Q: What does r2SCAN give for AgCr2CuS8Ti2 [Imm2] (uniaxial strain ∥ [100]: +2%)?
A: The largest local magnetic moment (spin contribution) is 2.998 μ_B, the E_strain is 2.269 meV per atom and the σ_uniaxial (tensile > 0) is 2.061 GPa.